{"formula": "zinc vanadium oxide Zn4V2O9", "sg": "P21", "xc": "DFT-r2SCAN", "self-trapped electron level depth [eV]": 1.59, "self-trapping energy E_ST for electrons [eV]": 0.64}
{"formula": "NaCaBiMoO6", "sg": "P21", "xc": "DFT-r2SCAN", "self-trapped electron level depth [eV]": 1.47, "self-trapping energy E_ST for electrons [eV]": 0.73, "electron self-trapping energy at a metal or metalloid site [eV]": 0.73}